Calculated properties

rev-vdW-DF2 gives the decomposition of surface-bound RuOF4 to surface-bound RuOF3 and F on Ru(0001) with 7.9 coadsorbed CO per nm² (1.02 nm² cell) a Ru-F distance in the transition state (breaking bond) of 2.48 Å, a magnitude of the transition state's imaginary frequency (rigid slab) of 108 cm-1, a net Bader charge on the adsorbate in the transition state of -1.72 e and a zero-point correction to the forward barrier of -0.03 eV.